When the (0001) facet of ordered GaSe0.5S0.5 (P-3m1) (outermost layer S, subsurface Ga) is calculated with r²SCAN+rVV10, the outer atoms move out from slab middle (S) is 0.00 Å.

When the (10-10) surface of NiAs-type TiSb (P63/mmc) (ending in Sb over 2 Ti) is calculated with r²SCAN, the outer atoms move out from slab middle (Sb) is 0.04 Å.

We ran r²SCAN+rVV10 on the (100) surface of tetragonal InTe (I4/mcm) (ending in Te over 2 In) and found that its outer atoms move out from slab middle (Te) is -0.02 Å.

When the (010) facet of ordered GeTe0.5Se0.5 (Pm) (outermost layer half a layer of GeTe, subsurface GeSe) is calculated with r²SCAN+rVV10, the outer atoms move out from slab middle (Ge) is -0.42 Å and the outer atoms move out from slab middle (Te) is 0.11 Å.

We ran r²SCAN on the (001) surface of wadsleyite (Mg2SiO4) (Imma) (ending in half a plane of Mg2O8 over Mg) and found that its outer atoms move out from slab middle (Mg) is -0.21 Å.

We ran r²SCAN on the (011) facet of ZrWMo (Imma) (outermost layer half a layer of W, subsurface Zr) and found that its outer atoms move out from slab middle (W) is -0.29 Å.

When the (103) facet of Ba10Bi4O3 (I4/mmm) (outermost layer half a layer of Ba, subsurface BaO) is calculated with r²SCAN+rVV10, the outer atoms move out from slab middle (Ba) is 0.00 Å.

When the (10-11) facet of Ba3GdInS6 (R-3c) (outermost layer half a layer of In, subsurface S) is calculated with r²SCAN+rVV10, the outer atoms move out from slab middle (In) is -0.31 Å.

When the (10-11) facet of Mn2Co4GaSi (R-3m) (outermost layer half a layer of Ga, subsurface Co) is calculated with r²SCAN, the outer atoms move out from slab middle (Ga) is -0.07 Å.

When the (110) facet of GeV4Se8 (I-4m2) (outermost layer 2 Se, subsurface 2 Se and 2 V) is calculated with r²SCAN, the outer atoms move out from slab middle (Se) is 0.06 Å.

We ran r²SCAN on the (001) facet of NbFeP (Pnma) (outermost layer Fe, subsurface P) and found that its outer atoms move out from slab middle (Fe) is -0.26 Å.

When the (001) facet of BaGeSiS4 (P21/m) (outermost layer 2 S, subsurface BaGeSi) is calculated with r²SCAN+rVV10, the outer atoms move out from slab middle (S) is 0.03 Å.

When the (103) facet of PrNi2P2 (I4/mmm) (outermost layer Ni, subsurface P) is calculated with r²SCAN, the outer atoms move out from slab middle (Ni) is -0.34 Å.

We ran r²SCAN on the (001) surface of LaMnSiN (P4/nmm) (ending in N over La) and found that its outer atoms move out from slab middle (N) is -0.03 Å.

When the (210) surface of rock-salt ZnO (Fm-3m) (ending in ZnO over ZnO) is calculated with r²SCAN, the outer atoms move out from slab middle (Zn) is -0.12 Å and the outer atoms move out from slab middle (O) is -0.02 Å.

We ran r²SCAN on the (101) surface of TaRu (P4/mmm) (ending in TaRu over TaRu) and found that its outer atoms move out from slab middle (Ta) is 0.02 Å and its outer atoms move out from slab middle (Ru) is -0.21 Å.

When the (100) surface of Ba5P9 (Fdd2) (ending in P over P, P and P) is calculated with r²SCAN+rVV10, the outer atoms move out from slab middle (P) is -0.55 Å.

We ran r²SCAN+rVV10 on the (110) facet of rock-salt cesium hydride (Fm-3m) (outermost layer CsH, subsurface CsH) and found that its outer atoms move out from slab middle (Cs) is -0.04 Å and its outer atoms move out from slab middle (H) is -0.15 Å.

When the (112) facet of LaCo2AsN (Cmcm) (outermost layer Co, subsurface As) is calculated with r²SCAN, the outer atoms move out from slab middle (Co) is -0.41 Å.

When the (100) surface of Sc2PdCu (P4/mmm) (ending in half a plane of Sc over PdCu) is calculated with r²SCAN, the outer atoms move out from slab middle (Sc) is -0.20 Å.

When the (110) facet of Dy3InN (Pm-3m) (outermost layer half a layer of Dy, subsurface DyInN) is calculated with r²SCAN, the outer atoms move out from slab middle (Dy) is -0.26 Å.

We ran r²SCAN on the (010) facet of Ba2TiO4 (barium orthotitanate) (P21/c) (outermost layer half a layer of Ba2O2, subsurface Ba, 2 O, Ti, O, O, Ti, 2 O, Ba and Ba2O2) and found that its outer atoms move out from slab middle (Ba) is -0.18 Å and its outer atoms move out from slab middle (O) is -0.19 Å.

When the (10-1) surface of C7H14AgF3O3S4Si (P21) (ending in F over 2 H (out of H4F), half a plane of H2C4O2, O, H2F (out of H4F), SF, S, C and 2 H) is calculated with r²SCAN+rVV10, the outer atoms move out from slab middle (F) is 0.09 Å.

We ran r²SCAN on the (10-11) facet of ScTiN2 (R-3m) (outermost layer half a layer of Sc, subsurface N) and found that its outer atoms move out from slab middle (Sc) is -0.05 Å.